Simulation summary

MgGaF5 (C222_1) (gap: G0W0, wavelength: 157, thickness: 500) was studied in G₀W₀@r2SCAN, where its computed G0W0 band gap to which the spectrum is shifted equals 11.05 eV.